Q: What does rev-vdW-DF2 give for the reaction H2O* → OH* + H* on Rh(111) precovered with 1.9 (MeCp) per nm² (1.57 nm² cell)?
A: The transition-state O–H bond length for the bond being broken is 1.49 angstrom, the transition-state imaginary-mode wavenumber with immobile slab atoms, sign dropped is 950 cm^-1, the net Bader charge of the adsorbate at the transition state is -0.33 e and the change in forward activation energy on including zero-point energy is -0.18 eV.